Computed values

With DFT (r2SCAN), we obtain for neutral interstitial Sr in SrCa₂YSe₄ (No. 10) (32-atom cell) an electronic DOS in a window of about ±0.4 eV centered on the Fermi energy of 0.324 states/eV per atom. Calculations on the (100) Ti₂NbCN₂ surface (No. 107) (7.6 Å film) with DFT (r2SCAN) yield a surface formation energy of 3.08 J m⁻². Calculations on Ta substituting for Sc (site 2 of 2) in MgSc4In3 (Pmma) (1 in 16) with DFT-PBEsol yield a ΔE_sub of 1.73 eV. Calculations on Ca₄MnCu₅Ni₂As₈ (No. 121) with PET-OMat-S (machine-learned potential) yield a formation energy of -0.52 eV atom⁻¹. With hybrid DFT (HSE06), we obtain for the (110) Ag₂CdGeSe₂Te₂ surface (No. 42) (6.1 Å film) a calculated direct gap E_g,dir of 1.781 eV. Calculations on the (110) surface of NbWGe4 (C2/m) (6.2 Å film) with MACE-MPA-0 (machine-learned potential) yield a surface formation energy of 1.48 J m⁻². Calculations on a Bi-on-Al substitution in CsCl-type RuAl (1 in 16) with DFT-PBEsol yield a ΔE_sub of 2.66 eV. With DFT (LDA), we obtain for the (010) surface of Sc6Zn5Sn (Cmmm) (14.2 Å film) (remark: doubtful: it includes the strain energy of another functional's geometry) a surface formation energy of 1.60 J m⁻².